Calculated properties

orthorhombic trinickel diarsenide (Ibam) by r2SCAN with the coupling to phonons → γ (r2SCAN, with SOC correction if any) 7.83 mJ/(mol K²)
cubic Dy4AsS3 (Pm-3m) by r2SCAN with the coupling to phonons → γ (r2SCAN, with SOC correction if any) 10.33 mJ/(mol K²)
monoclinic yttrium tin selenide (Y3SnSe2) (C2/c) by Eliashberg theory (on r2SCAN's linear response, with PBEsol's spin-orbit correction) → γ (r2SCAN, with SOC correction if any) 5.03 mJ/(mol K²), anisotropic Migdal–Eliashberg critical temperature T_c (r²SCAN, SOC-corrected where applicable) 0.0 K, λ 0.26, T_c (isotropic Migdal–Eliashberg) 0.0 K, λ⟨ω²⟩ (r2SCAN, with any SOC correction) 74 meV², ω_log (r2SCAN, with any SOC correction) 15.5 meV
orthorhombic Ti4BN3 (Cmcm), spin-orbit: if heavy by r2SCAN with the coupling to phonons → γ (r2SCAN, with SOC correction if any) 13.62 mJ/(mol K²)
cubic hafnium zirconium carbide (HfZr3C4) (Pm-3m) by Eliashberg theory (on r2SCAN's linear response, with PBEsol's spin-orbit correction) → γ (r2SCAN, with SOC correction if any) 2.25 mJ/(mol K²), anisotropic Migdal–Eliashberg critical temperature T_c (r²SCAN, SOC-corrected where applicable) 0.0 K, λ 0.17, T_c (isotropic Migdal–Eliashberg) 0.0 K, λ⟨ω²⟩ (r2SCAN, with any SOC correction) 437 meV², ω_log (r2SCAN, with any SOC correction) 41.1 meV
tetragonal intermetallic Zr2Cu (I4/mmm) by r2SCAN with the coupling to phonons → γ (r2SCAN, with SOC correction if any) 5.35 mJ/(mol K²)
NaSc2S3 (P63/mmc) by r2SCAN with the coupling to phonons → γ (r2SCAN, with SOC correction if any) 5.38 mJ/(mol K²)
C15 HfNi2 (Fd-3m) by Eliashberg theory (on r2SCAN's linear response, with PBEsol's spin-orbit correction) → γ (r2SCAN, with SOC correction if any) 5.96 mJ/(mol K²), anisotropic Migdal–Eliashberg critical temperature T_c (r²SCAN, SOC-corrected where applicable) 0.8 K, λ 0.52, T_c (isotropic Migdal–Eliashberg) 0.5 K, London magnetic penetration depth of the defect-free crystal (r2SCAN plus any SOC correction) 81 nm, ξ_clean (r²SCAN, incl. spin-orbit coupling correction, if any) 520 nm
Ti5ON4 (I4/m), spin-orbit: if heavy by r2SCAN with the coupling to phonons → γ (r2SCAN, with SOC correction if any) 14.43 mJ/(mol K²)
tetragonal intermetallic Sc3MgRh2 (P4/mmm) by r2SCAN with the coupling to phonons → γ (r2SCAN, with SOC correction if any) 8.20 mJ/(mol K²)
hexagonal Nb4GaGeC2 (P-6m2) by r2SCAN with the coupling to phonons → γ (r2SCAN, with SOC correction if any) 8.84 mJ/(mol K²)
orthorhombic scandium platinum silicide (ScPtSi) (Pnma) by Eliashberg theory (on r2SCAN's linear response, with PBEsol's spin-orbit correction) → γ (r2SCAN, with SOC correction if any) 3.42 mJ/(mol K²), anisotropic Migdal–Eliashberg critical temperature T_c (r²SCAN, SOC-corrected where applicable) 0.3 K, λ 0.40, T_c (isotropic Migdal–Eliashberg) 0.3 K, London magnetic penetration depth of the defect-free crystal (r2SCAN plus any SOC correction) 66 nm, ξ_clean (r²SCAN, incl. spin-orbit coupling correction, if any) 1712 nm
orthorhombic intermetallic Ca3Cu4Zn4 (Immm), spin-orbit: if heavy by r2SCAN with the coupling to phonons → γ (r2SCAN, with SOC correction if any) 13.45 mJ/(mol K²)
orthorhombic lanthanum platinum arsenide (La2Pt8As) (Amm2) by Eliashberg theory (on r2SCAN's linear response, with PBEsol's spin-orbit correction) → γ (r2SCAN, with SOC correction if any) 13.85 mJ/(mol K²), anisotropic Migdal–Eliashberg critical temperature T_c (r²SCAN, SOC-corrected where applicable) 0.0 K, EPC constant λ (r2SCAN, SOC-corrected where applicable) 0.30, r2SCAN superconducting transition temperature from isotropic Eliashberg theory including any spin-orbit correction 0.0 K, electron–phonon coupling constant times mean square phonon energy 48.5 meV², ω_log (r2SCAN, with any SOC correction) 10.4 meV
tetragonal intermetallic Sc2RhIn (P4/mmm) by r2SCAN with the coupling to phonons → γ (r2SCAN, with SOC correction if any) 9.88 mJ/(mol K²)
monoclinic La5N4H (C2/m) by r2SCAN with the coupling to phonons → γ (r2SCAN, with SOC correction if any) 11.91 mJ/(mol K²)